Simulation summary

[DFT (LDA)] Ti3NbAl2 [P4/mmm]: heat of formation = -0.3 eV per atom
[DFT (r2SCAN)] TiSn2S6 [P-31m] (remark: doubtful: it includes the strain energy of another functional's geometry): heat of formation = -0.8 eV per atom
[BEEF-vdW] La3Y2ScO9 [P3m1] (remark: doubtful: it includes the strain energy of another functional's geometry): heat of formation = -3.5 eV per atom
[DFT (LDA)] CsInCl3 [Pm-3m]: heat of formation = -1.7 eV per atom
[DFT (r2SCAN)] Ba5Mn5O13 [P4/m]: heat of formation = -2.5 eV per atom
[r2SCAN+rVV10] CoAg3Au2Sn8 [Pm] (remark: doubtful: it includes the strain energy of another functional's geometry): heat of formation = 0.0 eV per atom
[DFT (r2SCAN)] HfTaAl [P6_3/mmc]: heat of formation = -0.3 eV per atom
[PBEsol+D3(BJ)] C14H18Cu2Cl4N2 [C2/m] (remark: doubtful: it includes the strain energy of another functional's geometry): heat of formation = -0.1 eV per atom